An In atom (bonded to 6 O; 2.58 Å from the defect) at interstitial H (charge -1; as a hydroxyl; nearest metals In at 2.4 Å, In at 2.6 Å, Zn at 2.7 Å, Zn at 2.7 Å and In at 2.8 Å) in non-crystalline In-Zn oxide of metal composition In:Zn = 2:1 was studied in LAK on r2SCAN geometries (remark: such values missed their lab check, which had only other elements; a learned potential made the glass; it may ionize in a larger cell; metals trap two of the electrons, and in HSE06 such forms are almost never as stable as charge +1), where its ¹¹⁵In quadrupolar coupling constant C_Q equals 148 MHz. An In atom (bonded to 6 O at 2.04 to 2.31 Å) in a-In–Ga–Zn–O with cation ratio In:Ga:Zn = 3:2:1 (quenched structure 4, no defects) was studied in r2SCAN with semicore states (remark: such values missed their lab check, which had only other elements; a learned potential made the glass), where its ¹¹⁵In quadrupolar coupling constant C_Q equals 103 MHz. An In atom (bonded to 5 O at 2.04 to 2.26 Å) in non-crystalline In-Ga oxide of metal composition In:Ga = 3:1 (quenched structure 8, no defects) was studied in r2SCAN with semicore states (remark: such values missed their lab check, which had only other elements; a learned potential made the glass), where its ¹¹⁵In quadrupolar coupling constant C_Q equals 214 MHz. An In atom (bonded to 6 O at 2.09 to 2.37 Å) (the lower in coupling of 2 such) in a-In–Ga–Zn–O with cation ratio In:Ga:Zn = 3:1:1 (quenched structure 6, no defects) was studied in LAK on r2SCAN geometries (remark: such values missed their lab check, which had only other elements; a learned potential made the glass), where its ¹¹⁵In quadrupolar coupling constant C_Q equals 191 MHz. An In atom (bonded to 5 O at 2.05 to 2.24 Å) in a-In–Ga–Zn–O with cation ratio In:Ga:Zn = 4:1:1 (quenched structure 7, no defects) was studied in LAK on r2SCAN geometries (remark: such values missed their lab check, which had only other elements; a learned potential made the glass), where its ¹¹⁵In quadrupolar coupling constant C_Q equals 109 MHz. An In atom (neighbours O at 2.01, 2.04, 2.09 and 2.19 Å; nearest metal In at 3.25 Å; 2.42 Å from the defect) at an O vacancy (charge +2; the missing O was bonded to 3 In; nearest metals In at 2.3 Å, In at 2.4 Å, In at 2.4 Å, In at 3.2 Å and In at 3.5 Å) in non-crystalline In-Zn oxide of metal composition In:Zn = 5:1 was studied in LAK on r2SCAN geometries (remark: such values missed their lab check, which had only other elements; a learned potential made the glass), where its ¹¹⁵In quadrupolar coupling constant C_Q equals 322 MHz and its EFG asymmetry parameter η equals 0.77. An In atom (bonded to 5 O; 2.50 Å from the defect) at interstitial H (charge -1; as H on metal; nearest metals Ga at 1.6 Å, In at 2.5 Å, Ga at 2.7 Å, Ga at 2.8 Å and In at 3.5 Å) in non-crystalline In-Ga oxide of metal composition In:Ga = 1:2 was studied in LAK on r2SCAN geometries (remark: such values missed their lab check, which had only other elements; a learned potential made the glass; usually not the lowest form at this charge; includes a lasting rearrangement of the glass), where its ¹¹⁵In quadrupolar coupling constant C_Q equals 261 MHz. An In atom (bonded to 5 O and 1 H; to 5 O without the defect; 2.14 Å from the defect) at an O vacancy holding one H (charge -1; as H on metal; the missing O was bonded to 3 In and 1 Ga; nearest metals Ga at 1.9 Å, In at 2.4 Å, In at 2.6 Å, In at 2.7 Å and In at 3.1 Å) in non-crystalline In-Ga oxide of metal composition In:Ga = 1:1 was studied in HSE06 on r2SCAN geometries (remark: such values missed their lab check, which had only other elements; a learned potential made the glass; it may ionize in a larger cell; metals trap two of the electrons, and in HSE06 such forms are almost never as stable as charge +1; includes a lasting rearrangement of the glass), where its ¹¹⁵In quadrupolar coupling constant C_Q equals -186 MHz. An In atom (bonded to 5 O; 3.66 Å from the defect) at an O vacancy holding one H (charge -1; as H on metal; the missing O was bonded to 2 In and 1 Ga; nearest metals Ga at 1.9 Å, In at 2.2 Å, In at 2.3 Å, In at 3.0 Å and In at 3.6 Å) in non-crystalline In-Ga oxide of metal composition In:Ga = 2:1 was studied in HSE06 on r2SCAN geometries (remark: such values missed their lab check, which had only other elements; a learned potential made the glass; it may ionize in a larger cell; metals trap two of the electrons, and in HSE06 such forms are almost never as stable as charge +1; includes a lasting rearrangement of the glass), where its ¹¹⁵In quadrupolar coupling constant C_Q equals -288 MHz. An In atom (neighbours O at 2.07, 2.12, 2.16, 2.27, 2.27 and 2.30 Å; nearest metal In at 3.09 Å; 2.69 Å from the defect) at interstitial H (charge +1; as a hydroxyl; nearest metals In at 2.4 Å, In at 2.4 Å, In at 2.5 Å, In at 2.7 Å and In at 3.5 Å) in amorphous-phase In₂O₃ was studied in LAK on r2SCAN geometries (remark: such values missed their lab check, which had only other elements; a learned potential made the glass; the structure isn't a minimum in HSE06; the sign means little, as η is near 1), where its ¹¹⁵In quadrupolar coupling constant C_Q equals 255 MHz and its EFG asymmetry parameter η equals 0.99. Within r2SCAN with semicore states, an In atom (bonded to 5 O at 2.13 to 2.20 Å) in non-crystalline In-Zn oxide of metal composition In:Zn = 1:2 (quenched structure 6, no defects) (remark: such values missed their lab check, which had only other elements; a learned potential made the glass) is found to have a ¹¹⁵In quadrupolar coupling constant C_Q of 274 MHz. Within HSE06 on r2SCAN geometries, an In atom (bonded to 4 O and 1 H; to 5 O without the defect; 1.84 Å from the defect) at an O vacancy holding two H (charge 0; as two H on metals; the missing O was bonded to 1 In, 1 Ga and 1 Zn; nearest metals Ga at 1.7 Å, Zn at 2.0 Å, In at 2.6 Å, Zn at 3.0 Å and In at 3.6 Å) in amorphous InGaZnO4 of low density (5.24 g/cm³) (remark: such values missed their lab check, which had only other elements; a learned potential made the glass; includes a lasting rearrangement of the glass) is found to have a ¹¹⁵In quadrupolar coupling constant C_Q of -183 MHz.